Simulation summary

Crystal	Space group	Case	Functional	Remark	Result
CN* on CHC-precovered Ir(211), 3.7 CHC nm⁻²	-	cell cross-section 1.09 nm^2	r²SCAN+rVV10//rev-vdW-DF2	the same calculation in rev-vdW-DF2 missed its lab check on clean surfaces; the search may have missed a lower arrangement of the layer	E_f [CH4(g)/NH3(g)/H2(g) reference] 2.22 eV; change in adsorbate binding energy from the clean surface (positive = weakened, negative = strengthened) 0.52 eV
bare MgO(100)	-	Si atom (in Cl3Si; bonded to 3 Cl, and to O of the surface) of the adsorbed product of the step Si2Cl6 → SiCl3* + SiCl3* (SiCl3 = trichlorosilyl), coverage 0.71 per nm²	HSE06 ΔSCF on r²SCAN+rVV10 geometries	its lab check passed, but had no case like this; the product may have lower forms	Si 2p3/2 binding energy (referenced to the vacuum level of the adsorbate-free surface, calibrated to one measured line) 108.29 eV
bare θ-TaN(0001), ending in Ta	-	surface Ta atom (bonded to 3 N, and to F and Mo of the adsorbate; 0.1 Å above the adsorbate-free surface's top heavy atom) beside reacted MoF6 (split into F4Mo (on Ta) and 2 × F (on Ta)), coverage 1.12 per nm²	r²SCAN+rVV10	the surface is metastable, as it has a lower form; other products may be lower	smallest bonded Ta–N distance 2.23 Å; max. Ta-N bond distance 2.31 Å; bond length between surface Ta and adsorbate F 2.25 Å; bond length between surface Ta and adsorbate Mo 2.63 Å
defect complex of C_O and H near the interface of amorphous SiO2 on amorphous InGaZnO4	-	at a depth of 2.5 Å in amorphous InGaZnO4 from interface 2	hybrid DFT (HSE06)	one site in one model; the passivant doesn't stay bonded at the defect	net spin moment, q = +6 1 μ_B; max. Hirshfeld spin per atom (In, q = +6) 0.40 μ_B
La on the Hf sublattice at the (100) twin boundary of monoclinic HfO2	-	most stable site, charge -1, one solute atom per 1.10 nm²	DFT (r2SCAN)	no finite-size charge correction	distance between the lanthanum solute and its closest oxygen neighbor 2.24 Å; Bader partial charge of the La impurity atom 2.14 e; site volume of the La solute from Voronoi tessellation 12.5 Å^3
4H-silicon carbide	-	complex of a chlorine-for-carbon substitution and a gallium-for-silicon substitution, 4H polytype, charge -1, spin 1/2, on the hexagonal site of C and the hexagonal site of Si, about C1 symmetry, nucleus: Si with 4 C at 1.89 Å and 1 Si at 2.63 Å, 2.63 Å from the atom with the most spin	hybrid DFT (HSE06)	-	Voronoi spin population of the atom 0.060 electrons; Ns↑ − Ns↓ in the atom's PAW sphere 0.002 electrons; p-orbital spin population in the atom's PAW sphere 0.002 electrons; d-projected spin magnetization within the atom's PAW sphere 0.015 electrons
single Co adatom on one pseudomorphic layer of Ni grown on Cu(111)	-	-	transition-state theory on RPBE with PBEsol's prefactor	not checked against measurements; the added element's arrangement is assumed	hop frequency per pathway in the easiest direction at 25 °C 4.7e+10 s⁻¹; hop frequency per pathway in the easiest direction at 100 °C 1.1e+11 s⁻¹
OH-terminated α-cristobalite SiO2(101) with 4.9 single Si-OH groups per nm²	-	gain peak (mostly the Si-O stretch of O bonded to Al and Si) in the infrared difference spectrum (after less before, reacting groups only, field normal to the surface, 20 cm-1 line width) of the step O-SiMe3* + Al2Me6 → O-Al2Me5* + SiMe4 (earlier: SiMe3(NMe2) binds at O-H and loses NMe2 as HNMe2), supercell cross-section 1.6 nm²	r²SCAN+rVV10	such values missed their lab check in r2SCAN+rVV10; the product may have lower forms	harmonic vibrational frequency 1103 cm⁻¹
β-gallium oxide	-	complex of a zirconium-for-gallium substitution and a vacant oxygen site, on an Ga site with 6 O neighbours (mean 2.00 Å) and an O site with 4 Ga neighbours (mean 2.01 Å), total moment 1 μB at q = +2 and 0 μB at q = +1, metastable geometry at q = +2 and +1	HSE06 + one-dimensional multiphonon theory	one charge is never the lowest (negative U); the pair isn't bound at some charges; the host also self-traps holes; the repulsion is overstated; such values missed their lab check badly, and real capture can be far faster	hole capture cross section by direct multiphonon emission at 300 K for the defect in charge state +1 4.9e-24 cm²; hole capture cross section by direct multiphonon emission at 450 K for the defect in charge state +1 9.4e-23 cm²; nonradiative hole capture coefficient at 300 K, direct multiphonon emission, for a centre initially in charge state +1 2.9e-17 cm³/s; activation energy of the hole capture cross section near 300 K for charge state +1 0.19 eV
amorphous InGaZnO4 bearing 6.9 OH groups per square nanometer	-	surface Zn atom (bonded to 4 O; 2.5 Å below the adsorbate-free surface's top heavy atom) beside the adsorbed product of the step O-In(acac)2* + H2O → O-In(OH)(acac)* + Hacac (earlier: In(acac)3 binds at O-H and loses acac as Hacac), 0.86 nm⁻² coverage	PBEsol ΔSCF on r²SCAN+rVV10 geometries	its lab check passed, but had no case like this; one small patch, and a learned potential made the glass; the surface is metastable, as it has a lower form; the product may have lower forms	ΔBE(Zn 2p3/2) vs. the substrate peak 0.04 eV
zinc-blende CdS	F-43m	Ir on Cd's site	r²SCAN with HSE06 band edges	-	zero-phonon line energy E_ZPL for capture of a hole by the defect with charge 0 1.12 eV; Franck–Condon shift for hole capture at charge 0 0.34 eV; mean phonon energy ħω for hole capture at q = 0 32 meV; HR factor S, lower limit (h⁺ capture, charge state 0) 10.8; classical energy barrier for hole capture by multiphonon emission at charge 0 0.44 eV; photoluminescence linewidth at 300 K for recombination of a valence-band hole with the defect in charge state 0 0.33 eV
Ti2CN	I41/amd	Ga on N's site, an ordered alloy	PBEsol on r²SCAN geometries	not checked against measurements	Ga impurity formation energy, referenced to bulk Ga and N2 6.55 eV